First-principles data

Compound & Case & Functional & Remark & Ga 2p3/2 binding energy shift relative to the substrate peak [eV] & Ga 2p3/2 CLS in the initial-state approximation, relative to the substrate peak [eV] & Relaxation contribution to the Ga 2p3/2 chemical shift with respect to the substrate peak [eV] \\
\hline
clean GaN(10$\bar{1}$0) slab & surface Ga atom (bonded to 4 N, and to Ga of the adsorbate; 1.1 Å below the adsorbate-free surface's top heavy atom) beside reacted GaMe3 (split into CH3Ga (on Ga and N) and 2 × CH3 (on Ga)), coverage 1.01 × 10¹⁴ cm⁻² & r²SCAN ΔSCF on r²SCAN+rVV10 geometries & its lab check passed, but had no case like this; other products may be lower & 0.15 & 0.17 & -0.02 \\